First-principles data

MACE-MPA-0 (machine-learned potential) predicts that FeCoNi in P3m1, no. 156 (+1% [0001] uniaxial strain) has a mean atomic volume of 11.4 Å3/atom.

rev-vdW-DF2 predicts that PtMoTe4 in P-6m2 (+1% biaxial strain in the (0001) plane) has a mean atomic volume of 25.7 Å3/atom.